Simulation summary

monoclinic zirconium oxide (space group P2$_{1}$/c), Ge on the Zr site complexed with Sr on the Zr site, charge -1, spin 1/2, about C1 symmetry, nucleus: Zr with 7 O at 2.07 to 2.21 Å, 2.16 Å from the atom with the most spin by DD-PBE0 on HSE06 geometries (remark: this charge is never the stable one) => net spin on the atom (in its Voronoi cell) -0.006 electrons
the reaction CH3CH2OH* → CH3CHOH* + H* on Mo(110) precovered with 1.7 PhEt per nm², 1.75 nm² cell, PhEt: ethylbenzene by harmonic transition-state theory on rev-vdW-DF2 (remark: this method missed its lab check on clean surfaces' barriers; the search may have missed a lower arrangement of the layer; any barrier to entering the layer is left out) => log10 of the reaction probability per collision from the gas (300 °C, if the layer doesn't block it) -2.9
beta-gallia (space group C2/m), Ge on the Ga site complexed with Mg on the Ga site, charge +1, spin 1/2, on the Ga site with 4 O at a mean 1.84 Å and the Ga site with 6 O at a mean 2.00 Å, about C1 symmetry, nucleus: Ga with 4 O at 1.82 to 1.91 Å, 3.27 Å from the atom with the most spin by r²SCAN on HSE06 geometries (remark: the isotropic part lacks core polarization; in a test radical the isotropic part was over 25% off the all-electron value) => isotropic ⁶⁹Ga hyperfine coupling a -44.5 MHz, axial ⁶⁹Ga hyperfine coupling b (A∥ = a + 2b) 0.90 MHz
HfSiO$_{4}$ in the amorphous state, reaction Si-O + CH3OH → Si-OCH3 + H-O of one molecule with one Si-O bond, single typical site, bond length 1.62 Å, target Si coordination: 4 O, leaving O coordination: 2 Si, bond angle at O: 133°, molecule alongside but not yet reacted by r²SCAN+rVV10 (remark: a learned potential made the glass) => Bader charge of the attacked Si 3.25 e, Bader charge of the leaving O -1.63 e, Bader charge of the molecule's O -1.23 e, Bader charge of the transferred H 0.64 e